Calculated properties

Within r²SCAN+rVV10, the reaction [C2HN3]H* + RuO4 → [C2HN3]ORuO2(OH)* at a full inhibitor layer of 1,2,4-triazole (bound by triazole + NH2* → C2H2N3* + NH3; 3.4 per nm²), less one molecule per cell, on amorphous Si₃N₄ with 4.3×10¹⁴ cm⁻² NH₂ and 4.3×10¹⁴ cm⁻² NH (lateral cell area: 1.16 nm²) (remark: one patch of a glass that a learned potential made; the slab has a lower form) is found to have a H–O distance of the forming or breaking bond in the activated complex of 1.50 Å, a C–O distance of the forming or breaking bond in the activated complex of 1.66 Å and a C–H distance of the forming or breaking bond in the activated complex of 1.18 Å. Within r²SCAN+rVV10 with PBEsol's Born charges and ε∞, a (100) superlattice of rutile TiO2 and ZrO2 (5 and 1 cation planes in turn, stress-free, space group P2, the ideal rutile cell's axes, single domain at 0 K and fixed strain) (remark: this method missed its lab check; the rutile cell can't hold a distortion that may lower it; functionals disagree on how polar it is; the cell is polar, so this may be a frozen ferroelectric's response; undoped rutile TiO2 comes out much too soft) is found to have an average static dielectric constant of 195, a static k value (out of plane) of 117, a static relative permittivity along the a axis of 117, a b-axis static dielectric constant of 148 and a c-axis static κ of 318.